DFT results

crystal	symmetry	functional	K0 [GPa]
BaIr2Sb2	C2/c	r2SCAN+rVV10	70
TiMoTe₂S₂	R-3m	r2SCAN+rVV10	41